Within r²SCAN+rVV10, one Sn atom on a free-standing GaSe monolayer missing one Se atom from its upper face (remark: this method missed its lab check; may not be converged) is found to have a maximum binding energy over all sites, relative to the free atom (positive = bound) of 3.21 eV, a relative energy of the permeation transition state (reference: isolated atom) of -0.43 eV, a lowest-energy-site energy with respect to bulk tin of 0.18 eV, an energy at the through-sheet saddle point with respect to bulk tin of 2.96 eV, a lowest-energy-site energy with respect to an adatom on the pristine monolayer of -2.37 eV and an energy difference between the penetration transition state and an adatom on the pristine sheet, positive if the transition state is higher of 0.42 eV.

The reaction As-As + H2O → As-OH + H-As of one molecule with one As-As bond in amorphous As2Se3 (at the bond with the lowest transition state found) was studied in r²SCAN on r²SCAN+rVV10 geometries (remark: barely checked against measurements; a learned potential made the glass; probably about 0.2 eV too low, to judge by coupled cluster on molecules; a higher saddle may lie on the way), where its barrier height from the molecule's lowest-energy configuration adjacent to the bond equals 1.23 eV.

An O atom (bonded to 2 In and 1 Ga; 3.46 Å from the defect) at interstitial H (charge +1; as a hydroxyl; nearest metals Zn at 2.5 Å, In at 2.6 Å, Ga at 2.6 Å, In at 2.7 Å and In at 3.0 Å) in amorphous In-Ga-Zn oxide (In:Ga:Zn = 4:1:1) was studied in r²SCAN (remark: not checked against measurements; a learned potential made the glass; without the cell's charged background, about 0.2 eV higher per unit of positive charge; with the core hole its sign may differ), where its initial-state O 1s core-level shift (CLS) from the mean O binding energy in the defect-free film equals -0.49 eV and its initial-state chemical shift of the O 1s XPS binding energy from the same atom's defect-free value equals -0.08 eV.

Within scalar-relativistic MP2, the Ti–Ga pair (neutral atoms, isolated) (lowest-energy state found, classical scattering from the repulsive branch, as a function of c.m. collision energy) (remark: not checked against measurements) is found to have a σ_MT(E = 100 eV) of 3.60 Å², a σ_MT(E = 300 eV) of 2.14 Å², a σ_MT(E = 1000 eV) of 1.08 Å² and a σ_MT(E = 3000 eV) of 0.555 Å².

Within r²SCAN, a regular Si-Si bond near the interface of SiO2 on Si0.75Ge0.25(001) strained to Si (1.6 Å into the Si0.75Ge0.25 from interface 1, total charge 0, reaction: Si-Si + HCl → Si-Cl + H-Si) (remark: one path at one site in one model; not checked against measurements) is found to have a ΔE = E_final − E_initial of 0.47 eV.

Sb in place of one Al atom in the top plane of the Al-terminated Al3Ti(110) surface was studied in RPBE on rescaled rev-vdW-DF2 geometries (remark: the same calculation in rev-vdW-DF2 missed its lab check on pure metals), where its energy change on replacing one aluminum atom with antimony drawn from gaseous SbH₃ less 3/2 H₂, the removed atom going to solid aluminum equals -1.73 eV and its E_segr from a like site at 5.4 Å depth to this site (negative if exothermic) equals -1.11 eV.

the reaction Ir(CH2CHCH2)(CO)3* → Ir(CO)3* + CH2CHCH2* on Al/Ir-terminated IrAl(110) was studied in RPBE//rev-vdW-DF2 (remark: this method puts whole depositions too far uphill), where its ΔE_r (each adsorbed species calculated separately) equals -0.65 eV.

Within r²SCAN+rVV10, an unsupported 8-cation-layer ZrO₂ (1̄11) slab cleaved from the monoclinic P21/c phase (4 H₂O adsorbed on each surface per 44 Å² cell) (remark: not checked against measurements; some molecules are loosely bound and turn easily; sensitive to the arrangement of H; the k-mesh can miss a band edge) is found to have an IP (surface with the higher vacuum level) of 5.64 eV, an ionization potential (IP) at the face with the lower vacuum level of 5.58 eV, an electron affinity of the surface with the higher vacuum level of 1.46 eV, an electron affinity relative to the lower of the film's two vacuum levels of 1.40 eV and a calculated E_gap (counting any surface states) of 4.17 eV.